{"formula": "homogeneous gas reaction SiH₄ + H → SiH₃ + H₂ (abstraction by H)", "xc": "PW6B95-D3(BJ)//ωB97X-D3(BJ)", "remark": "the same calculation in ωB97M-V missed its lab check on activation energies", "activation enthalpy at 298 K (from separated reactants, doublet path) [kJ/mol]": 5.2}
{"formula": "gas-phase reaction Zr(OEt)4 + H2S → Zr(OEt)3(SH) + EtOH", "xc": "r2SCAN-D4//PBE0-D3(BJ)", "remark": "not checked against measurements; the saddle lies below the separated products; the barrier from the reactants' complex may be much higher", "activation enthalpy at 298 K (one step, from separated reactants) [kJ/mol]": -4.9}
{"formula": "formation of Ir(CH₂CHCH₂)(SiH₃)₂(CO)₂ from Ir(CH₂CHCH₂)(CO)₂ and Si₂H₆ by gas-phase oxidative addition", "xc": "ωB97M-V//ωB97X-D3(BJ)", "remark": "this method missed its lab check on activation energies", "activation enthalpy at 298 K (from separated reactants, singlet path) [kJ/mol]": 23.8}
{"formula": "the gas-phase abstraction Ru(cymene)(tmm) + CH3 → Ru(cyclo[C(C(CH3)2)CHCHC(CH3)CHCH])(tmm) + CH4", "case": "cymene: p-cymene, tmm: trimethylenemethane", "xc": "PW6B95-D3(BJ)//ωB97X-D3(BJ)", "remark": "the same calculation in ωB97M-V missed its lab check on activation energies", "activation enthalpy at 298 K (from separated reactants, doublet path) [kJ/mol]": 20.9}